First-principles data

r2SCAN with HSE06 band edges predicts that a Br-on-O substitution (Br_{O}) in B-Ta2O5 (C2/c) (occupying the 4e lattice site, which has 2 tantalum nearest neighbours at 1.91 Å on average, grown to best favour this defect, with bromine and oxygen chemical potentials of -1.44 eV and -4.29 eV measured from their elemental values) (remark: an unsure finite-size correction; not checked against measurements) has a formation energy with Fermi level at valence band top (charge +7) of -7.93 eV, a formation energy with Fermi level at valence band top (charge +6) of -6.26 eV and a formation energy with Fermi level at valence band top (charge +5) of -5.16 eV.

HSE predicts that an interstitial W atom (W_{i}) in molybdite (MoO3) (chemical potentials referenced to the elemental phases) (remark: a lower state may be missing; an unsure finite-size correction; a hybrid suits this metal reservoir poorly; not checked against measurements) has a formation energy with Fermi level at valence band top (charge +6) of -13.90 eV.

r2SCAN with HSE06 band edges predicts that a Ru-on-Sc substitution (Ru_{Sc}) in cubic Sc2O3 (Wyckoff site 8a, coordination number 6 with O ligands, mean distance 2.12 Å, optimal growth conditions for this dopant, elemental-referenced chemical potentials 0 eV (Ru) and -6.96 eV (Sc)) (remark: an unsure finite-size correction; not checked against measurements) has a formation energy with Fermi level at valence band top (charge +4) of -4.28 eV.

r2SCAN with HSE06 band edges predicts that Re on Zn's site in Zn2SnO4 (P4122) (on the 4a site with 6 O neighbours at a mean 2.13 Å, in the growth that favours it most, with chemical potentials relative to the elements of 0 eV for Re and -0.82 eV for Zn) (remark: the defect may not keep this charge in a larger cell; an unsure finite-size correction; not checked against measurements) has a formation energy with Fermi level at valence band top (charge +5) of -5.55 eV.

HSE gives an interstitial Mo atom (Mo_{i}) in α-quartz GeO2 (P3121) (chemical potentials referenced to the elemental phases) (remark: a lower state may be missing; a hybrid suits this metal reservoir poorly; not checked against measurements) a formation energy with Fermi level at valence band top (charge +1) of 0.17 eV.

r2SCAN+rVV10 with HSE06 band edges gives an interstitial F atom (F_{i}) in stibnite Sb2S3 (under the most favourable growth conditions for the dopant, Δμ_F = -3.09 eV relative to the elemental phase) (remark: a lower state may be missing; not checked against measurements) a formation energy with Fermi level at valence band top (charge +4) of -0.77 eV, a formation energy with Fermi level at valence band top (charge +2) of 0.02 eV, a formation energy with Fermi level at valence band top (charge +1) of 0.31 eV, a formation energy with Fermi level at valence band top (charge -1) of 1.34 eV and a formation energy with Fermi level in mid gap of 0.43 eV.

r2SCAN+rVV10 with HSE06 band edges predicts that a Ge-on-Al substitution (Ge_{Al}) in ordered AlSb0.5As0.5 (P-4m2) (alloy with ordered site occupancies, growth conditions best suited to forming the defect, μ_Ge − μ_Ge(elemental) = 0 eV, μ_Al − μ_Al(elemental) = -0.48 eV) (remark: not checked against measurements) has a formation energy with Fermi level at valence band top (charge +1) of 0.01 eV, a formation energy with Fermi level at valence band top (charge -1) of 2.71 eV and a formation energy with Fermi level in mid gap of 0.68 eV.

r2SCAN with HSE06 band edges gives Pt on Te's site in α-TeO2 (P41212) (in the growth that favours it most, with chemical potentials relative to the elements of 0 eV for Pt and -0.97 eV for Te) (remark: not converged with the cell's size; not checked against measurements) a formation energy with Fermi level at valence band top (charge -4) of 12.91 eV.

r2SCAN+rVV10 with HSE06 band edges gives Rh on Cd's site in Mg3CdTe4 (P-43m) (an ordered alloy, in the growth that favours it most, with chemical potentials relative to the elements of -0.04 eV for Rh and -0.26 eV for Cd) (remark: the defect may not keep this charge in a larger cell; an unsure finite-size correction; not checked against measurements) a formation energy with Fermi level at valence band top (charge +3) of 1.94 eV.

r2SCAN with HSE06 band edges gives Li on C's site in Si2CN4 (Aea2) (with chemical potentials relative to the elements of -1.95 eV for Li and 0 eV for C) (remark: the host itself is unstable; the chemical potentials are unsure; not converged with the cell's size; not checked against measurements) a formation energy with Fermi level at valence band top (charge +2) of 0.23 eV, a formation energy with Fermi level at valence band top (charge +1) of 2.33 eV and a formation energy with Fermi level at valence band top (charge 0) of 5.19 eV.

r2SCAN with HSE06 band edges + a polaron self-interaction correction predicts that Ba on Al's site in InAlP2 (P-4m2) (in the growth that favours it most, with chemical potentials relative to the elements of -2.41 eV for Ba and -1.19 eV for Al) (remark: not converged with the cell's size; not checked against measurements) has a formation energy with Fermi level at valence band top (charge 0) of 3.06 eV.

r2SCAN with HSE06 band edges gives a Re-on-Hf substitution (Re_{Hf}) in monoclinic HfO2 (best-case growth conditions for incorporation, μ_Re = 0 eV and μ_Hf = -6.48 eV with the elemental standard states as zero) (remark: an unsure finite-size correction; not checked against measurements) a formation energy with Fermi level at valence band top (charge -5) of 25.28 eV.

r2SCAN with HSE06 band edges gives K on Mg's site in MgAl2O4 spinel (Fd-3m) (in the growth that favours it most, with chemical potentials relative to the elements of -2.39 eV for K and -5.07 eV for Mg) (remark: not converged with the cell's size; not checked against measurements) a formation energy with Fermi level at valence band top (charge +1) of 4.51 eV, a formation energy with Fermi level at valence band top (charge -1) of 6.79 eV and a formation energy with Fermi level in mid gap of 3.20 eV.

r2SCAN with HSE06 band edges gives Ag on Al's site in ScAl7N8 (Cm) (an ordered alloy, on the 2a site with 4 N neighbours at a mean 1.91 Å, in the growth that favours it most, with chemical potentials relative to the elements of 0 eV for Ag and -2.23 eV for Al) (remark: the host itself is unstable; the chemical potentials are unsure; not checked against measurements) a formation energy with Fermi level at valence band top (charge +2) of 4.08 eV, a formation energy with Fermi level at valence band top (charge +1) of 4.44 eV, a formation energy with Fermi level at valence band top (charge 0) of 5.50 eV, a formation energy with Fermi level at valence band top (charge -2) of 9.81 eV and a formation energy with Fermi level in mid gap of 4.46 eV.

r2SCAN with HSE06 band edges gives a Nb-on-Zn substitution (Nb_{Zn}) in cubic ZnS (best-case growth conditions for incorporation, μ_Nb = -0.54 eV and μ_Zn = -0.09 eV with the elemental standard states as zero) (remark: not checked against measurements) a formation energy with Fermi level at valence band top (charge +2) of -0.67 eV, a formation energy with Fermi level at valence band top (charge +1) of 0.15 eV, a formation energy with Fermi level at valence band top (charge 0) of 2.88 eV, a formation energy with Fermi level at valence band top (charge -1) of 7.04 eV and a formation energy with Fermi level in mid gap of 1.84 eV.

r2SCAN+rVV10 with HSE06 band edges gives a Sn-on-Se substitution (Sn_{Se}) in ordered Mg0.5Zn0.5Se (P-4m2) (alloy with ordered site occupancies, growth conditions best suited to forming the defect, μ_Sn − μ_Sn(elemental) = 0 eV, μ_Se − μ_Se(elemental) = -1.66 eV) (remark: an unsure finite-size correction; not checked against measurements) a formation energy with Fermi level at valence band top (charge +3) of -0.12 eV.

HSE predicts that a B-on-Te substitution (B_{Te}) in alpha-Bi2Te3 (6c site, nearest neighbors 3 Bi + 2 Te, mean bond length 3.36 Å, elemental reservoirs with Δμ = 0) (remark: an unsure finite-size correction; not checked against measurements) has a formation energy with Fermi level at valence band top (charge +5) of 1.76 eV.

r2SCAN with HSE06 band edges gives a Cu-on-Hf substitution (Cu_{Hf}) in hafnon (HfSiO4) (best-case growth conditions for incorporation, μ_Cu = -0.47 eV and μ_Hf = -9.45 eV with the elemental standard states as zero) (remark: an unsure finite-size correction; not checked against measurements) a formation energy with Fermi level at valence band top (charge -3) of 13.29 eV.

r2SCAN with HSE06 band edges predicts that interstitial Ru in luzonite Ga3AlAs4 (P-43m) (an ordered alloy, in the growth that favours it most, with chemical potentials relative to the elements of -0.6 eV for Ru) (remark: a lower state may be missing; not checked against measurements) has a formation energy with Fermi level at valence band top (charge +2) of 2.26 eV, a formation energy with Fermi level at valence band top (charge +1) of 2.62 eV, a formation energy with Fermi level at valence band top (charge 0) of 3.30 eV, a formation energy with Fermi level at valence band top (charge -1) of 5.22 eV, a formation energy with Fermi level at valence band top (charge -2) of 6.80 eV and a formation energy with Fermi level in mid gap of 3.30 eV.

r2SCAN with HSE06 band edges predicts that a K-on-Zr substitution (K_{Zr}) in ferroelectric orthorhombic ZrO2 (best-case growth conditions for incorporation, μ_K = -2.23 eV and μ_Zr = -8.99 eV with the elemental standard states as zero) (remark: not checked against measurements) has a formation energy with Fermi level at valence band top (charge +1) of 4.83 eV.

r2SCAN+rVV10 with HSE06 band edges + a hydrogenic model with r2SCAN's band mass gives an Ag-on-Sb substitution (Ag_{Sb}) in BiSbTe3 (P2/m) (alloy with ordered site occupancies, growth conditions best suited to forming the defect, μ_Ag − μ_Ag(elemental) = -0.12 eV, μ_Sb − μ_Sb(elemental) = -0.33 eV) (remark: an unsure finite-size correction; not checked against measurements) a formation energy with Fermi level at valence band top (charge 0) of 0.66 eV and a formation energy with Fermi level at valence band top (charge -1) of 0.67 eV.

r2SCAN with HSE06 band edges predicts that a Mn-on-Ga substitution (Mn_{Ga}) in zinc-blende GaP (F-43m) (best-case growth conditions for incorporation, μ_Mn = -0.71 eV and μ_Ga = -0.54 eV with the elemental standard states as zero) (remark: not checked against measurements) has a formation energy with Fermi level at valence band top (charge 0) of 1.32 eV, a formation energy with Fermi level at valence band top (charge -1) of 1.71 eV, a formation energy with Fermi level at valence band top (charge -2) of 4.41 eV and a formation energy with Fermi level in mid gap of 0.58 eV.

r2SCAN with HSE06 band edges gives an interstitial Cr atom (Cr_{i}) in wurtzite BeO (P63mc) (under the most favourable growth conditions for the dopant, Δμ_Cr = 0 eV relative to the elemental phase) (remark: a lower state may be missing; not checked against measurements) a formation energy with Fermi level at valence band top (charge +1) of 5.16 eV, a formation energy with Fermi level at valence band top (charge 0) of 12.17 eV and a formation energy with Fermi level at valence band top (charge -2) of 27.19 eV.

r2SCAN+rVV10 with HSE06 band edges gives a Rh-on-In substitution (Rh_{In}) in InSb-I (best-case growth conditions for incorporation, μ_Rh = -1.05 eV and μ_In = -0.17 eV with the elemental standard states as zero) (remark: an unsure finite-size correction; the defect may not keep this charge in a larger cell; not checked against measurements) a formation energy with Fermi level at valence band top (charge +1) of 2.80 eV.

r2SCAN with HSE06 band edges gives an interstitial W atom (W_{i}) in rhombohedral AlLaO3 (R-3c) (under the most favourable growth conditions for the dopant, Δμ_W = 0 eV relative to the elemental phase) (remark: a lower state may be missing; an unsure finite-size correction; not checked against measurements) a formation energy with Fermi level at valence band top (charge +4) of -1.73 eV.

r2SCAN with HSE06 band edges gives a Pt-on-Li substitution (Pt_{Li}) in ferroelectric TaLiO3 (best-case growth conditions for incorporation, μ_Pt = 0 eV and μ_Li = -3.31 eV with the elemental standard states as zero) (remark: not checked against measurements) a formation energy with Fermi level at valence band top (charge +3) of -6.71 eV, a formation energy with Fermi level at valence band top (charge +2) of -3.45 eV, a formation energy with Fermi level at valence band top (charge +1) of -0.24 eV, a formation energy with Fermi level at valence band top (charge 0) of 3.41 eV, a formation energy with Fermi level at valence band top (charge -1) of 6.59 eV and a formation energy with Fermi level in mid gap of 1.44 eV.

HSE predicts that Ir on Ti's site in Pb2ZrTiO6 (R3m) (with the pure elements as reservoirs) (remark: an unsure finite-size correction; a hybrid suits this metal reservoir poorly; not checked against measurements) has a formation energy with Fermi level at valence band top (charge +5) of 5.71 eV.

r2SCAN with HSE06 band edges gives an Ir-on-Al substitution (Ir_{Al}) in ordered Ga0.25Al0.75P (P-43m) (alloy with ordered site occupancies, growth conditions best suited to forming the defect, μ_Ir − μ_Ir(elemental) = -1.21 eV, μ_Al − μ_Al(elemental) = -0.86 eV) (remark: not checked against measurements) a formation energy with Fermi level at valence band top (charge +2) of 1.55 eV, a formation energy with Fermi level at valence band top (charge +1) of 1.98 eV, a formation energy with Fermi level at valence band top (charge 0) of 3.00 eV, a formation energy with Fermi level at valence band top (charge -1) of 4.56 eV, a formation energy with Fermi level at valence band top (charge -2) of 6.84 eV and a formation energy with Fermi level in mid gap of 3.00 eV.

r2SCAN with HSE06 band edges predicts that a Co-on-La substitution (Co_{La}) in A-La2O3 (best-case growth conditions for incorporation, μ_Co = -2.03 eV and μ_La = -7.53 eV with the elemental standard states as zero) (remark: an unsure finite-size correction; not checked against measurements) has a formation energy with Fermi level at valence band top (charge -4) of 17.77 eV.